formula	symmetry	case	theory	remark	result	measured
ZrTaSe2Te2	Cm	-	PBE+D3(BJ)	-	DOS within ~0.4 eV of E$_F$ 0.511 states/eV per atom	-
tetragonal Ge$_3$Nb$_5$	-	-1% biaxial strain in the (001) plane	PBE	-	DOS within ~0.4 eV of E$_F$ 0.439 states/eV per atom; strain energy 3.769 meV per atom; average in-plane stress (tensile positive) -3.554 GPa	-
Cr$_7$Mo$_6$	R-3m, No. 166	-	PBE	-	DOS within ~0.4 eV of E$_F$ 1.165 states/eV per atom; polycrystalline shear modulus in the Voigt-Reuss-Hill approximation 79.18 GPa; Young's modulus E in the Hill approximation 215.3 GPa; stiffness matrix element C11 371.4 GPa; stiffness matrix element C12 218.6 GPa; stiffness matrix element C13 179.0 GPa	-
N$_3$Ti$_2$Zr	C2/m, No. 12	-1.2% biaxial strain in the (010) plane	PBEsol	-	DOS within ~0.4 eV of E$_F$ 0.380 states/eV per atom; strain energy 5.371 meV per atom; average in-plane stress (tensile positive) -6.966 GPa	-
orthorhombic O$_3$RuSr	-	-	PBE	-	DOS within ~0.4 eV of E$_F$ 0.466 states/eV per atom; spin polarization around the Fermi energy -32.76 %; largest local spin magnetic moment μ$_{spin}$ 1.365 μ_B	ordered moment = 1.4 μB (perovskite, for Ru, neutron diffraction)
Mo3ReS5Se3	Pm	+1% uniaxial strain along [010]	GFN1-xTB (tight binding)	doubtful: it relaxed to a cell whose proportions differ from the given one's by over 8%	DOS within ~0.4 eV of E$_F$ 0.233 states/eV per atom; strain energy 0.668 meV per atom; σ (uniaxial, tension positive) 1.139 GPa	-
TiTaNb4N6	P3m1	-	PBE	-	DOS within ~0.4 eV of E$_F$ 0.289 states/eV per atom	-
HfZr2NbO8	Cm, No. 8	-	SCAN	doubtful	DOS within ~0.4 eV of E$_F$ 0.252 states/eV per atom	-
Ti3ReS8	Pmm2	keeping the Mo3ReS8 lattice	PBE+D3(BJ)	-	DOS within ~0.4 eV of E$_F$ 0.347 states/eV per atom	-
Al$_8$C$_3$Ge$_3$	C2/m, No. 12	on the lattice of Al8C3Si3	PBEsol	-	DOS within ~0.4 eV of E$_F$ 0.221 states/eV per atom	-
TaNb5N6	Imm2	-3% uniaxial strain along [001]	PBEsol	-	DOS within ~0.4 eV of E$_F$ 0.125 states/eV per atom; strain energy 16.32 meV per atom; σ (uniaxial, tension positive) -16.56 GPa	-
C$_3$Hf$_3$N$_8$	Imm2, No. 44	-	PBE	-	DOS within ~0.4 eV of E$_F$ 0.123 states/eV per atom	-
Al$_9$NbZr$_2$	C2/m, No. 12	on the lattice of Ti2NbAl9	r2SCAN	-	DOS within ~0.4 eV of E$_F$ 0.276 states/eV per atom	-
P	Cmce, No. 64	-	SCAN	-	DOS within ~0.4 eV of E$_F$ 0.050 states/eV per atom	-
RuPd	P4/mmm	-	PW91	-	DOS within ~0.4 eV of E$_F$ 1.490 states/eV per atom	-
CoNi$_9$Pt$_2$	P4/mmm, No. 123	-	PBEsol	-	DOS within ~0.4 eV of E$_F$ 1.478 states/eV per atom; spin polarization around the Fermi energy -61.96 %; largest local spin magnetic moment μ$_{spin}$ 1.845 μ_B	-